Calculated properties

Compound; Symmetry; System; Theory; Result
Li₄NCl; R-3m; electrons as charge carriers; HSE06 + spin-orbit coupling; "Seebeck coefficient at 300 K and a carrier concentration of 1e+18 cm⁻³ -483 μV K⁻¹; Seebeck coefficient at 300 K and a carrier concentration of 1e+19 cm⁻³ -288 μV K⁻¹; Seebeck coefficient at 300 K and a carrier concentration of 1e+20 cm⁻³ -116 μV K⁻¹; Seebeck coefficient at 300 K and a carrier concentration of 1e+21 cm⁻³ -33 μV K⁻¹"
Zn₂SnGeN₄; I-4; electrons as charge carriers; HSE06 + spin-orbit coupling; "Seebeck coefficient at 300 K and a carrier concentration of 1e+18 cm⁻³ -265 μV K⁻¹; Seebeck coefficient at 300 K and a carrier concentration of 1e+19 cm⁻³ -101 μV K⁻¹; Seebeck coefficient at 300 K and a carrier concentration of 1e+20 cm⁻³ -27 μV K⁻¹"